DFT results

r2SCAN meta-GGA gives MoO2F2 (Pmc21) a NLO coefficient d_powder of 5.24 pm/V, a largest nonlinear optical coefficient d with fundamental and second harmonic polarised in the same direction of 12.2 pm/V and a nonlinear optical Miller delta δM of 1.400 pm/V.
r2SCAN meta-GGA predicts that Au2O3 (#43) has a NLO coefficient d_powder of 7.07 pm/V, a largest nonlinear optical coefficient d with fundamental and second harmonic polarised in the same direction of 12.8 pm/V and a nonlinear optical Miller delta δM of 0.021 pm/V.
r2SCAN meta-GGA gives In2Se5 (#9) a NLO coefficient d_powder of 38.3 pm/V, a largest nonlinear optical coefficient d with fundamental and second harmonic polarised in the same direction of 91.9 pm/V and a nonlinear optical Miller delta δM of 0.127 pm/V.
r2SCAN meta-GGA predicts that Ge3Te2Se (#156) has a NLO coefficient d_powder of 1832 pm/V, a largest nonlinear optical coefficient d with fundamental and second harmonic polarised in the same direction of 2709 pm/V and a nonlinear optical Miller delta δM of 0.053 pm/V.
r2SCAN meta-GGA gives AgBaPS4 (#82) a NLO coefficient d_powder of 16.9 pm/V, a largest nonlinear optical coefficient d with fundamental and second harmonic polarised in the same direction of 23.2 pm/V and a nonlinear optical Miller delta δM of 0.363 pm/V.
r2SCAN meta-GGA predicts that Ba2SiSe5 (#8) has a NLO coefficient d_powder of 24.2 pm/V, a largest nonlinear optical coefficient d with fundamental and second harmonic polarised in the same direction of 41.8 pm/V and a nonlinear optical Miller delta δM of 0.245 pm/V.
r2SCAN meta-GGA predicts that Se2F (#1) has a NLO coefficient d_powder of 35.8 pm/V, a largest nonlinear optical coefficient d with fundamental and second harmonic polarised in the same direction of 71.3 pm/V and a nonlinear optical Miller delta δM of 0.148 pm/V.
r2SCAN meta-GGA gives VGaO4 (#30) a NLO coefficient d_powder of 20.3 pm/V, a largest nonlinear optical coefficient d with fundamental and second harmonic polarised in the same direction of 28.0 pm/V and a nonlinear optical Miller delta δM of 0.142 pm/V.
r2SCAN meta-GGA predicts that C4H14Cl2NO8Sm (#4) has a NLO coefficient d_powder of 0.34 pm/V, a largest nonlinear optical coefficient d with fundamental and second harmonic polarised in the same direction of 0.48 pm/V and a nonlinear optical Miller delta δM of 0.092 pm/V.
r2SCAN meta-GGA predicts that FeSi4As4 (#1) has a NLO coefficient d_powder of 20.7 pm/V, a largest nonlinear optical coefficient d with fundamental and second harmonic polarised in the same direction of 32.5 pm/V and a nonlinear optical Miller delta δM of 0.006 pm/V.
r2SCAN meta-GGA gives Ag2SrGeS4 (#23) a NLO coefficient d_powder of 5.37 pm/V, a largest nonlinear optical coefficient d with fundamental and second harmonic polarised in the same direction of 7.33 pm/V and a nonlinear optical Miller delta δM of 0.041 pm/V.
r2SCAN meta-GGA predicts that BiTeI (#156) has a NLO coefficient d_powder of 61.6 pm/V, a largest nonlinear optical coefficient d with fundamental and second harmonic polarised in the same direction of 92.0 pm/V and a nonlinear optical Miller delta δM of 0.072 pm/V.
r2SCAN meta-GGA gives As2S5 (#43) a NLO coefficient d_powder of 6.68 pm/V, a largest nonlinear optical coefficient d with fundamental and second harmonic polarised in the same direction of 11.9 pm/V and a nonlinear optical Miller delta δM of 0.079 pm/V.
r2SCAN meta-GGA gives Si2SeS3 (#8) a NLO coefficient d_powder of 0.91 pm/V, a largest nonlinear optical coefficient d with fundamental and second harmonic polarised in the same direction of 1.61 pm/V and a nonlinear optical Miller delta δM of 0.030 pm/V.
r2SCAN meta-GGA gives BiCd4O10B3 (#8) a NLO coefficient d_powder of 2.69 pm/V, a largest nonlinear optical coefficient d with fundamental and second harmonic polarised in the same direction of 4.58 pm/V and a nonlinear optical Miller delta δM of 0.100 pm/V.
r2SCAN meta-GGA gives Bi14MoO24 (P1) a NLO coefficient d_powder of 1.23 pm/V, a largest nonlinear optical coefficient d with fundamental and second harmonic polarised in the same direction of 2.13 pm/V and a nonlinear optical Miller delta δM of 0.017 pm/V.
r2SCAN meta-GGA predicts that AlYBa2S5 (#36) has a NLO coefficient d_powder of 2.69 pm/V, a largest nonlinear optical coefficient d with fundamental and second harmonic polarised in the same direction of 4.33 pm/V and a nonlinear optical Miller delta δM of 0.047 pm/V.
r2SCAN meta-GGA gives TeSO4 (#9) a NLO coefficient d_powder of 5.69 pm/V, a largest nonlinear optical coefficient d with fundamental and second harmonic polarised in the same direction of 10.6 pm/V and a nonlinear optical Miller delta δM of 0.220 pm/V.
r2SCAN meta-GGA predicts that Al2SnO4 (Ama2) has a NLO coefficient d_powder of 1.59 pm/V, a largest nonlinear optical coefficient d with fundamental and second harmonic polarised in the same direction of 2.76 pm/V and a nonlinear optical Miller delta δM of 0.106 pm/V.
r2SCAN meta-GGA gives Rb2Sr2C3O9 (#199) a NLO coefficient d_powder of 0.17 pm/V, a largest nonlinear optical coefficient d with fundamental and second harmonic polarised in the same direction of 0.23 pm/V, a real part of the refractive index of 1.588 and a nonlinear optical Miller delta δM of 0.049 pm/V.
r2SCAN meta-GGA predicts that MgCaBaAs2 (#36) has a NLO coefficient d_powder of 15.6 pm/V, a largest nonlinear optical coefficient d with fundamental and second harmonic polarised in the same direction of 32.7 pm/V and a nonlinear optical Miller delta δM of 0.044 pm/V.
r2SCAN meta-GGA predicts that Ti3Ni4Bi2Sb2 (I-42m) has a NLO coefficient d_powder of 89.4 pm/V, a largest nonlinear optical coefficient d with fundamental and second harmonic polarised in the same direction of 122 pm/V and a nonlinear optical Miller delta δM of 0.010 pm/V.
r2SCAN meta-GGA gives NH4AgMoS4 (I-4) a NLO coefficient d_powder of 29.0 pm/V, a largest nonlinear optical coefficient d with fundamental and second harmonic polarised in the same direction of 39.6 pm/V and a nonlinear optical Miller delta δM of 0.298 pm/V.
r2SCAN meta-GGA gives YScSi4CN6 (P63mc) a NLO coefficient d_powder of 4.38 pm/V, a largest nonlinear optical coefficient d with fundamental and second harmonic polarised in the same direction of 10.4 pm/V and a nonlinear optical Miller delta δM of 0.044 pm/V.